formula  symmetry  system  functional  substitution energy E_sub [eV]
ZrTa4C5  I4/m, no. 87  substitutional Ge on the C site (next to 4 Ta and 2 Zr), 1 in 15  PBEsol  4.0